DFT results

1. B diffusion along the coincidence interface of Mo(001) with TiN(001), domain-matched at 8:9 surface unit cells, 45° twist, TiN carrying strains of -0.7% and -0.7%: RPBE (remark: the same calculation in r2SCAN missed its lab check; an idealized interface) energy of substitutional B relative to the lowest-energy B configuration there 0.00 eV, energy of the B interstitial relative to the lowest-energy B configuration there 0.06 eV